Calculated properties

HSE06 on r2SCAN geometries gives an In atom (bonded to 5 O; to 6 O without the defect; 3.07 Å from the defect) at an O vacancy (charge 0; the missing O was bonded to 2 In and 1 Ga; nearest metals In at 1.5 Å, Ga at 1.9 Å, Zn at 3.0 Å, In at 3.1 Å and Ga at 3.4 Å) in low-density amorphous InGaZnO4 (4.75 g/cm³) (remark: such values missed their lab check, which had only other elements; a learned potential made the glass; includes a lasting rearrangement of the glass) a ¹¹⁵In quadrupolar coupling constant C_Q of 268 MHz.